r2SCAN predicts that cubic TaTcSb (F4̄3m) has a magnetic moment per atom of 0.0 μB/atom. r2SCAN+D4 predicts that monoclinic NBrO₃ (C2) has a magnetic moment per atom of 0.0 μB/atom. r2SCAN gives tetragonal ThIrAu (I4/mmm) a magnetic moment per atom of 0.0 μB/atom. r2SCAN+rVV10 predicts that rhombohedral potassium metaborate (KBO₂) (R3̄c) has a magnetic moment per atom of 0.0 μB/atom. r2SCAN gives Cs2ThO3 (Cmc21) a magnetic moment per atom of 0.0 μB/atom. r2SCAN+rVV10 predicts that SrB2H6 (R3m) has a magnetic moment per atom of 0.0 μB/atom. PBEsol gives hexagonal Au₂Al₆Si (P6̄2m) a magnetic moment per atom of 0.0 μB/atom. r2SCAN gives Pd2PtGa6 (P-3m1) a magnetic moment per atom of 0.0 μB/atom. r2SCAN+rVV10 predicts that hexagonal Al₃BC₃ (P6₃/mmc) has a magnetic moment per atom of 0.0 μB/atom. r2SCAN gives cubic Ta₃Ru₄Ga (Im3̄m) (remark: the magnetic order is undecided) a magnetic moment per atom of 0.1 μB/atom. r2SCAN predicts that monoclinic AgSbP₂Se₆ (P2₁) has a magnetic moment per atom of 0.0 μB/atom. LDA gives LiAlI4 (P-42c) a magnetic moment per atom of 0.0 μB/atom. r2SCAN+rVV10 gives tetragonal TlPdPS₄ (I4/mcm) a magnetic moment per atom of 0.0 μB/atom. r2SCAN+rVV10 gives Ni2SbTe2 (P63/mmc) a magnetic moment per atom of 0.0 μB/atom. r2SCAN predicts that rhombohedral Tl₂DyCuTe₃ (R3m) (remark: 4f moments left out) has a magnetic moment per atom of 0.0 μB/atom. HSE06 gives tetragonal MgCdSn₂P₄ (I4̄) a magnetic moment per atom of 0.0 μB/atom.